Calculations on Be substituting for Si in Y5Si3 (space group P63/mcm) (1 in 18) with r2SCAN yield a substitutional energy of 2.57 eV.
Calculations on bismuth incorporated on the tin sublattice (BiSn) in Cd2HfSnO6 (space group R3, #146) (1 in 4) with optPBE-vdW (remark: doubtful: it includes the strain energy of another functional's geometry) yield a substitutional energy of 2.59 eV.
Calculations on cadmium incorporated on the gold sublattice (CdAu) (11-fold site) in Au4Ag7 (space group P-6m2, #187) (1 in 16) with optB88-vdW (remark: doubtful: it includes the strain energy of another functional's geometry) yield a substitutional energy of -0.07 eV.
With N12, we obtain for magnesium incorporated on the manganese sublattice (MgMn) (site 1 of 2) in CoMn2TiO6 (space group R3, #146) (1 in 8) (remark: doubtful) a substitutional energy of -2.15 eV.
With PBEsol, we obtain for aluminum incorporated on the silicon sublattice (AlSi) (site 2 of 4) in RuSi4P4 (space group P1, #1) (1 in 16) a substitutional energy of 0.85 eV.
Calculations on sodium incorporated on the gallium sublattice (NaGa) in NaCl-type GaN (1 in 27) with r2SCAN yield a substitutional energy of 2.25 eV.
With LDA, we obtain for zinc incorporated on the gallium sublattice (ZnGa) (site 2 of 3) in MgAg2Ga5 (space group Pbam, #55) (1 in 20) (remark: doubtful: it includes the strain energy of another functional's geometry) a substitutional energy of -0.02 eV.
With r2SCAN+rVV10, we obtain for selenium incorporated on the tantalum sublattice (SeTa) in 1T-TaS2 (space group P-3m1, #164) (1 in 9) a substitutional energy of 4.48 eV.
With HSE06, we obtain for silver incorporated on the gold sublattice (AgAu) (site 3 of 3) in Ca2Au4Zn3Ga (space group C222, #21) (1 in 12) a substitutional energy of 0.91 eV.
Calculations on carbon incorporated on the nitrogen sublattice (CN) (next to 2 Nb, 1 Ti and 3 W) in TiNbW2N4 (space group Amm2, #38) (1 in 12) with HSE06 (remark: doubtful: it includes the strain energy of another functional's geometry) yield a substitutional energy of 0.07 eV.
With SCAN+rVV10, we obtain for yttrium incorporated on the scandium sublattice (YSc) in Mg2ScBiO6 (space group R3, #146) (1 in 7) (remark: doubtful: it includes the strain energy of another functional's geometry) a substitutional energy of 0.09 eV.
Calculations on tellurium incorporated on the indium sublattice (TeIn) in h-YInO3 (1 in 6) with PBEsol yield a substitutional energy of 3.07 eV.
Calculations on Se substituting for S (site 1 of 2) in Cs2Ni3S4 (space group P63/mmc) (1 in 16) with HSE06 (remark: doubtful: it includes the strain energy of another functional's geometry) yield a substitutional energy of 0.25 eV.
With PET-OMat-S (machine-learned potential), we obtain for Bi substituting for Zr (site 3 of 3) in Hf3Zr5N8 (space group R-3m) (1 in 10) a substitutional energy of 6.94 eV.
Calculations on Cd substituting for Fe (next to 8 Fe) in Fe3Al (space group Fm-3m) (1 in 24) with r2SCAN (remark: doubtful) yield a substitutional energy of 1.88 eV.
Calculations on cadmium incorporated on the sodium sublattice (CdNa) (site 2 of 2) in Na2TaBiO6 (space group R3, #146) (1 in 8) with HSE06 (remark: doubtful: it includes the strain energy of another functional's geometry) yield a substitutional energy of 1.66 eV.
Calculations on rhenium incorporated on the silicon sublattice (ReSi) (site 1 of 2) in 4H-SiC (1 in 16) with PET-OMat-S (machine-learned potential) yield a substitutional energy of 4.38 eV.
With optB88-vdW, we obtain for lanthanum incorporated on the tantalum sublattice (LaTa) in rhombohedral double perovskite Ba2BiTaO6 (1 in 4) (remark: doubtful: it includes the strain energy of another functional's geometry) a substitutional energy of 3.54 eV.
With mBEEF, we obtain for arsenic incorporated on the silicon sublattice (AsSi) in Zn2SiO4 phase II (1 in 6) (remark: doubtful: it includes the strain energy of another functional's geometry) a substitutional energy of 6.49 eV.
With r2SCAN+D3(BJ), we obtain for S substituting for O (site 2 of 8) in Ga3AlSiO8 (space group Cm) (1 in 16) a substitutional energy of 4.64 eV.
With BEEF-vdW, we obtain for antimony incorporated on the lead sublattice (SbPb) (5-fold site) in Cs3NaPb4 (space group P2_1/m, #11) (1 in 16) (remark: doubtful: it includes the strain energy of another functional's geometry) a substitutional energy of -0.08 eV.
With HSE06, we obtain for gallium incorporated on the aluminum sublattice (GaAl) (next to 3 Al, 8 Ru and 3 Ti) in Ti2Ru4PtAl3 (space group Cm, #8) (1 in 9) a substitutional energy of 0.69 eV.
Calculations on Co substituting for Rh in Sr2Rh2Ga3 (space group C2/m) (1 in 8) with HSE06 (remark: doubtful: it includes the strain energy of another functional's geometry) yield a substitutional energy of 2.27 eV.
With mBEEF, we obtain for tin incorporated on the aluminum sublattice (SnAl) in In5AlAs6 (space group C2, #5) (1 in 4) (remark: doubtful: it includes the strain energy of another functional's geometry) a substitutional energy of 1.48 eV.